Simulation summary

compound	symmetry	system	functional	result
monoclinic HfNF	P2_1/c, No. 14	-	r²SCAN	energy above hull 0.0 meV/atom; cohesive energy 6.86 eV/atom; density 9.45 g/cm³; formation energy with spin-orbit coupling -2.842 eV/atom
hexagonal Sm3CuSiS7	P6_3, No. 173	at T = 300 K	r²SCAN	median free path (heat carriers) 45 nm; median speed (heat carriers) 2.5 km/s; median lifetime (heat carriers) 17 ps